r²SCAN+rVV10 gives Rb2K2I in P4/mmm a magnetization M of 0.00 μ_B/atom.